Computed values

Calculations on a single adatom of Bi at a step of type A (square microfacet) on Ru(0001) with RPBE (remark: the same calculation in r2SCAN+rVV10 missed its lab check on barriers) yield an Ea for hopping on the upper terrace of 0.128 eV, a migration barrier along the step bottom, by hopping of 0.428 eV, a step-descent barrier by hopping, from the upper step edge of 0.335 eV and an ES barrier for descent by hopping, E_saddle(step) − E_saddle(terrace) of 0.287 eV.
With hybrid DFT (HSE06), we obtain for a S–As defect pair (SO–AsSi) in quartz (SiO2) [P3221] (most favourable atomic arrangement for each defect charge) (remark: not checked against measurements) a V_rel (q = 0) of 32.0 Å3.
With hybrid DFT (HSE06), we obtain for interstitial hydrogen near the interface of SiO2 with Si0.75Ge0.25(110) pseudomorphically strained to Si (amorphous SiO2 layer, 1.3 Å away from interface 1, bonded to 1 oxygen when the charge is +1 and to 1 silicon when it is -1) (remark: one site in one model; its rebonding leaves an atom further out short of a bond; this method missed its lab check) a defect transition level (+1/-1) above EV of Si0.75Ge0.25 of 0.47 eV, an energy from the +1/-1 defect transition level up to the Si0.75Ge0.25 CBM of 0.43 eV, a Fermi level above the amorphous SiO2 VBM at which charge states +1 and -1 have equal formation energy of 4.28 eV and an energy from the +1/-1 transition level up to the amorphous SiO2 CBM of 3.19 eV.
Calculations on one Ar atom in amorphous InGaZnO4 (at one cell's bottleneck, in a ring of 1 Ga, 2 In, 2 Zn and 5 O atoms, centred 1.79 Å from the nearest atom of the undisturbed glass, closest contact Ar to In 2.54 Å) with PBE0-D3(BJ) on r²SCAN+rVV10 geometries (remark: not checked against measurements; a learned potential made the glass; bonds of the glass change; one of the path's saddles is unconfirmed, so the barrier may be too low; a lower path may be missing) yield an energy barrier for permeation from the gas phase to the highest saddle point on the most favourable path through the glass of 4.24 eV and an Ea for diffusion (highest transition state on the easiest route through the glass vs. the most stable site) of 2.85 eV.
Calculations on the reaction W-O + NH3 → W-NH2 + H-O of one molecule with one W-O bond in amorphous WO3 (at one 1.7 Å bond picked as typical, with the attacked W bonded to 5 O, and the leaving O to 1 W, before the molecule comes) with r²SCAN+rVV10 (remark: a learned potential made the glass; its cells are open ones, with large voids) yield a QTAIM charge of the attacked W center of 3.02 e and a Bader charge on the leaving O atom of -0.82 e.
With DFT (r2SCAN), we obtain for a Si substitutional on O (SiO) in iridium oxide IrO2 [P42/mnm] (remark: not checked against measurements) an E_sol(Si) vs. bulk Si and O2 of 3.18 eV.
Calculations on IrAl (CsCl prototype), Σ3 (112)[1-10] symmetric tilt grain boundary, Ni on Ir site (solute concentration at the boundary of 1 atom/0.88 nm²) with DFT (PBEsol) (remark: not checked against measurements) yield a change in ideal work of separation per segregant atom, Rice-Wang thermodynamic model, segregant at its most favourable site on either fracture surface (negative if embrittling) of -0.30 eV.
With DD-r²SCAN, we obtain for Zn on Ga's site next to interstitial Li in beta-Ga2O3 [C2/m] (in its lowest form at each charge) (remark: not checked against measurements) a V_rel (q = 0) of 8.6 Å3, a strain derivative of the formation energy in charge state 0 under tensile biaxial strain in the (001) plane of -210 meV/% and a strain coefficient of the formation energy for uniaxial stress along [100], tension positive, charge state q = 0 of -120 meV/%.
With hybrid DFT (HSE06), we obtain for a Mg–Mg defect pair (MgB–MgB) in hexagonal BN (at the measured lattice, charge -1, spin 1/2, about C1 symmetry, nucleus: B with 3 N at 1.38 to 1.46 Å, 1.38 Å from the atom with the most spin) (remark: this charge is never the stable one) a boron-11 quadrupole coupling constant (QCC) of 3.61 MHz, an electric field gradient asymmetry parameter of 0.23, an atomic spin population (Voronoi partitioning) of -0.005 electrons, a s-orbital spin population in the atom's PAW sphere of -0.006 electrons and a p-projected spin magnetization within the atom's PAW sphere of -0.019 electrons.
Calculations on the aqueous cleavage of the B-O bond of B(OH)F-OSi(OH)3 (a cluster model of borosilicate glass) by HO2⁻ (keeping its O-O bond) (3 further explicit waters, etchant at 1 mol/L, associative path) with PBE0-D3(BJ)/SMD//B3LYP-D4 (remark: this method missed its lab check; the change with temperature is unreliable) yield a log10 of the reaction rate per bond in 1/s from the Eyring equation at 80 °C with 1 M etchant of 0.8.
Calculations on the Σ7(321)[-111] symmetric tilt GB of CsCl-type NiAl with Ru replacing Ni (GB solute coverage = 1.09 atoms nm⁻²) with DFT (r2SCAN) (remark: not checked against measurements) yield a segregation energy relative to the equivalent site in bulk NiAl (negative if bound), most stable site of -0.16 eV.
With harmonic transition-state theory on optB88-vdW//rev-vdW-DF2, we obtain for WOF4* dissociation into WF4* and O* on the Si-terminated (112) surface of tetragonal WSi2 with 6.4 preadsorbed Cl atoms per nm² (slab area 1.24 × 10⁻¹⁴ cm² per cell) (remark: the same calculation in rev-vdW-DF2 missed its lab check on clean surfaces' barriers; the surface itself rearranges; the layer has a lower arrangement that the search missed; the saddle has no imaginary mode on a rigid slab; may include a further rebuilding of the surface; may be too fast, as any rise to the separated fragments isn't counted) a log10(kf/s⁻¹) at 200 °C of -7.3, a log10(kf/s⁻¹) at 300 °C of -4.1 and a log10(kf/s⁻¹) at 400 °C of -1.8.
Calculations on CH2 on Rh(211) with 7.5 preadsorbed CH3 per nm² (slab area 1.07 × 10⁻¹⁴ cm² per cell) with rev-vdW-DF2 (remark: this method missed its lab check on clean surfaces; an adsorbed state may be short-lived) yield a ΔE_form (ref. CH4(g) and H2(g)) of 1.26 eV and an adsorption energy relative to that on the clean surface (positive = destabilized) of 0.74 eV.
Calculations on the etch step (*N)2(*NH)SiF + HF(g) → (*N)(*NH)SiF2 + *NH (HF breaking the Si-N back bond (to *N)) on a-Si3N4 (4.3 F nm⁻², 4.3 NH nm⁻²) (at the Si atom initially bonded to one F (1.59 Å) and three N (1.69, 1.80, 1.84 Å), 1.80 Å bond cleaved, 1.16 nm² surface cell) with HSE06-D3(BJ)//r²SCAN+rVV10 (remark: one patch of a glass that a learned potential made; one site of one small amorphous model; the surface is metastable, as it has a lower form) yield a calculated initial thin-slab band gap including surface states of 4.96 eV, an energy of the highest occupied state of the initial slab, referenced to vacuum of -6.93 eV, an energy of the lowest unoccupied state of the initial slab, referenced to vacuum of -1.96 eV and a calculated thin-slab energy gap at the reaction saddle point, taking surface states into account of 5.01 eV.
With DFT (r2SCAN), we obtain for vacancy-mediated Cr diffusion in intermetallic AuAl2 [Fm-3m] (replacing aluminum, with an aluminum-site vacancy as its partner) (remark: not checked against measurements) a binding energy of the solute–vacancy pair (positive values mean binding) of 0.01 eV.
Calculations on the oxidative addition reaction RhH(PF3)3 + H2 → RhH3(PF3)3 in the gas phase with PBE0-D3(BJ) on a saddle from the learned potential OrbMol-v2 (remark: not checked against measurements; DFT didn't confirm this saddle) yield a TS electronic energy relative to the isolated reactants (singlet surface, step 1 of 2) of -9.2 kJ mol⁻¹.